Calculated properties

When a Si vacancy near the interface of HfO2/SiO2 on Si0.75Ge0.25(001) strained to Si (3.1 Å deep in Si0.75Ge0.25, from interface 1 at its top (001) face bordering SiO2) is calculated with HISS (remark: one site in one model; shallow levels aren't counted; the defect moves or rebonds away from this site), the stable charge state q for EF anywhere in the Si0.75Ge0.25 band gap is -4 e.

We ran HISS on V_O near the interface of SiO2 on Si0.75Ge0.25(001), Si0.75Ge0.25 lattice-matched in plane to Si (0.2 Å from the interface 2 plane, in Si0.75Ge0.25, coordinated to 2 Si) (remark: one site in one model; shallow levels aren't counted) and found that its stable charge state q for EF anywhere in the Si0.75Ge0.25 band gap is 0.00 e.